First-principles data

[r2SCAN meta-GGA] GaIn2N3 in P3m1, trigonal: heat of formation = -0.20 eV atom⁻¹
[DFT-LDA] AgF6Se in Fm-3m, cubic: B0 = 76 GPa